Simulation summary

| compound | symmetry | case | functional | remark | result |
|---|---|---|---|---|---|
| Sc3Rh2 | - | (0001) surface slab, about 11 Å thick, with Zr for the outermost Sc | DFT-LDA | - | DOS near E_F (about ±0.2 eV) 0.803 states/eV per atom |
| trigonal Ti6NO2 | P-31m, trigonal | (11-20) slab, 5.1 Å film | PBEsol+U | - | DOS near E_F (about ±0.2 eV) 1.235 states/eV per atom |
| trigonal Hf2Zr3N4 | P-3m1, trigonal | (10-11) slab, 8.2 Å film | r2SCAN+SOC | - | DOS near E_F (about ±0.2 eV) 0.375 states/eV per atom |
| LaTa2Ru3 | P4/mmm | (110) surface, 8.9 Å film | HSE06 hybrid DFT | - | DOS near E_F (about ±0.2 eV) 0.710 states/eV per atom |
| MgPtNiAl | F-43m | - | r2SCAN meta-GGA | - | DOS near E_F (about ±0.2 eV) 0.476 states/eV per atom; ⟨v_F⟩ 6.744 10⁵ m/s |
| tetragonal YPd2Zn4 | P42/mnm, tetragonal | (100) slab, 7.3 Å film | DFT-LDA | doubtful | DOS near E_F (about ±0.2 eV) 0.600 states/eV per atom |
| trigonal Co2NiTe6 | P-31m, trigonal | - | MS1 | doubtful: the k-mesh, or the interpolation on it, may be too coarse | DOS near E_F (about ±0.2 eV) 0.387 states/eV per atom |
| rhombohedral Co2NiAl | R3m, rhombohedral | (11-20) slab, 3.8 Å film | r2SCAN meta-GGA | - | DOS near E_F (about ±0.2 eV) 0.808 states/eV per atom; spin polarization around the Fermi energy -40.42 %; maximum spin magnetic moment on a single atom 2.089 Bohr magnetons |